Q: What does r2SCAN+rVV10 give for the (100) surface of YNiSiN [#129] (3.6 Å thin film)?
A: The surface energy σ is 1.85 J m⁻².

Task: estimate the HSE06 result for the (110) surface of Cs2RbAsF6 [Fm-3m] (6.6 Å film).
Answer: surface energy σ 0.11 J m⁻²

Task: estimate the HSE06 result for the (101) surface of Ba2Cu3BiO6 [P4/mmm] (11.0 Å film) (remark: doubtful: it includes the strain energy of another functional's geometry).
Answer: surface energy σ 0.69 J m⁻²

Task: estimate the SevenNet-0 (machine-learned potential) result for the (100) surface of AgCuTl2Cl6 [I4/mmm] (13.7 Å film).
Answer: surface energy σ 0.10 J m⁻²

Task: estimate the r2SCAN result for the (110) surface of Ta<sub>2</sub>RuNiSn<sub>2</sub> [#122] (8.6 Å thin film).
Answer: surface energy σ 2.14 J m⁻²

Q: What does HISS give for the (001) surface of TiBi<sub>4</sub> [#15] (4.5 Å thin film) (remark: doubtful: it includes the strain energy of another functional's geometry)?
A: The surface energy σ is 0.42 J m⁻².

Task: estimate the N12 result for the (11-20) surface of MgCdSTe [#160] (8.6 Å thin film) (remark: doubtful: it includes the strain energy of another functional's geometry).
Answer: surface energy σ 0.20 J m⁻²

Q: What does PBEsol give for the (100) surface of SrPdAl<sub>3</sub> [#107] (8.7 Å thin film)?
A: The surface energy σ is 1.11 J m⁻².

Q: What does HISS give for the (110) surface of Heusler YCu<sub>2</sub>In [#225] (4.6 Å thin film) (remark: doubtful: it includes the strain energy of another functional's geometry)?
A: The surface energy σ is 1.27 J m⁻².

Task: estimate the SevenNet-0 (machine-learned potential) result for the (11-20) surface of cadmium sulphide [#160] (6.2 Å thin film).
Answer: surface energy σ 0.36 J m⁻²

Q: What does PET-OMat-S (machine-learned potential) give for the (100) surface of CaMgSb [#139] (8.8 Å thin film)?
A: The surface energy σ is 0.70 J m⁻².

Q: What does r2SCAN give for the (10-11) surface of Ag2Cu2In [R-3m] (10.0 Å film)?
A: The surface energy σ is 0.53 J m⁻².